DFT results

Al4P2AsSb(11-20) slab [P3m1], 10.0 Å thin film
functional: PBEsol
surface energy: 0.64 J/m2

Ru2O5 [C2/m]
functional: HSE06
remark: doubtful: it includes the strain energy of another functional's geometry
energy of formation: -0.63 eV/atom

HfNiAuAl [P-3m1]
functional: r2SCAN
density of states within about 0.2 eV of the Fermi level: 0.434 states/eV per atom

Mg4Ga2N [I41/amd], (110) surface, 7.5 Å film
functional: mBEEF
theoretical band gap: 0.00 eV

Y3Mn4Sn4 [Immm]
functional: HSE06
net moment: 1.49 μB/atom

Pt3Cu4Al [R3m]
functional: r2SCAN+D3(BJ)
energy of formation: -0.11 eV/atom

Sr2NiCu(10-10) slab [P6_3/mmc], 10.8 Å thin film
functional: r2SCAN+rVV10
theoretical band gap: 0.00 eV

β-Mn-type Mo3Al2C, iron dopant on a molybdenum site, substituted fraction x = 1/12
functional: PBEsol
substitution energy: 0.26 eV

Sr3Pd3Ga2Sn [Amm2]
functional: HSE06
energy of formation: -0.73 eV/atom

MgMnCu2S4 [I-42m]
functional: PBEsol
elastic constant C13: 71.12 GPa
elastic constant C33: 95.54 GPa
elastic constant C44: 17.89 GPa
largest spin moment on one atom: 2.927 μB
Poisson's ratio (Hill average): 0.410
longitudinal speed of sound in a polycrystal: 5.158 km/s

ZrIr5P [P4/mmm]
functional: SG4
density of states within about 0.4 eV of the Fermi level: 0.607 states/eV per atom

SrLa2 [I4/mmm], (110) surface, 7.9 Å film
functional: r2SCAN
surface energy: 0.58 J/m2

Ga2NP [R3m], aluminum dopant on a gallium site (next to 4 N), substituted fraction x = 1/16
functional: LC-ωPBE
theoretical widest gap near the Fermi level: 4.574 eV
theoretical gap between filled and empty levels: 4.574 eV

Ca2Nb4Ir3Pt [Amm2]
functional: PET-OMAD-S (machine-learned potential)
remark: doubtful: the cell and its end members may not have kept one structure
energy of mixing from CaNb2Ir2 and CaNb2Pt2 in the I4/mmm structure: 3.053 meV/atom

Mn5Fe [P-6m2]
functional: PET-OMat-S (machine-learned potential)
energy of formation: 0.04 eV/atom

Cr [Pm-3n]
functional: r2SCAN
density of states within about 0.4 eV of the Fermi level: 0.723 states/eV per atom

orthorhombic perovskite YGaO3, aluminum dopant on a gallium site, substituted fraction x = 1/8
functional: MACE-MPA-0+D3(BJ) (machine-learned potential)
substitution energy: -2.96 eV

Nb2NiAl3(10-10) slab [P6_3/mmc], 8.9 Å thin film
functional: SOGGA
work function: 4.05 eV

MgTiRhPt [P-42m]
functional: PET-OMAD-S (machine-learned potential)
elastic constant C11: 144.3 GPa
elastic constant C12: 202.2 GPa
elastic constant C13: 130.5 GPa
elastic constant C33: 212.1 GPa
elastic constant C44: 75.76 GPa
highest zone-centre vibration of the computed cell: 353.4 cm⁻¹

SrCaGa2 [Amm2], (010) surface, 8.2 Å film
functional: PBEsol
mean distance to the nearest neighbour: 2.863 Å
distance between the film's outermost nuclei: 6.499 Å
shortest distance between two atoms: 2.569 Å

Sr3TaNbO8 [R3m]
functional: mBEEF
energy of formation: -3.24 eV/atom

Zr2NbBi(110) slab [P4/mmm], 10.4 Å thin film
functional: MACE-MPA-0 (machine-learned potential)
surface energy: 1.14 J/m2

Hf2Ta3Nb3C8 [C2/m]
functional: PBEsol
energy of formation: -0.76 eV/atom

AuGaSe2(100) slab [Pna2_1], 10.1 Å thin film
functional: HSE06
electron affinity: 4.47 eV

CsPb2Cl5 [Immm], neutral vacant cesium site, 32-site supercell, all Δμ = 0 relative to the elemental phases
functional: PBEsol+D3
remark: doubtful: it includes the strain energy of another functional's geometry
defect formation energy: 5.76 eV

UAs (uranium arsenide) [Fm-3m], silicon dopant on an arsenic site, substituted fraction x = 1/16
functional: r2SCAN
density of states within about 0.4 eV of the Fermi level: 1.446 states/eV per atom
spin polarisation near the Fermi level: 68.97 %
net spin moment of the cell: 38.74 μB
largest spin moment on one atom: 2.345 μB

TiAl3-type VPt3, lithium dopant on a platinum site (site 2 of 2), substituted fraction x = 1/24
functional: r2SCAN
substitution energy: -0.05 eV

LaFe4Cu3O12 [Im-3], neutral Cu vacancy, 40-atom cell, from the pure elements
functional: PBEsol
defect formation energy: 1.74 eV

Ni3Sn-type Ni3In
functional: r2SCAN+SOC
density of states within about 0.2 eV of the Fermi level: 0.839 states/eV per atom
largest spin moment on one atom: 0.305 μB
largest orbital moment on one atom, in size: 0.019 μB

MgAs2, (001) film, about 8 Å thick, with Bi for the outermost As
functional: r2SCAN
electron affinity: 3.16 eV

BaMgAu2Ga [I-4m2], indium dopant on a gold site, substituted fraction x = 1/10
functional: r2SCAN
lattice constant a: 4.514 Å
lattice constant c: 11.95 Å
mean distance from the doped site to its 5 nearest neighbours: 2.855 Å
change in volume per atom: 1.448 %

Ni4AgIn [F-43m], Au substituting for Ag, 1 in 4
functional: vdW-DF3-opt1
remark: not the ground state; doubtful
density of states within about 0.4 eV of the Fermi level: 1.020 states/eV per atom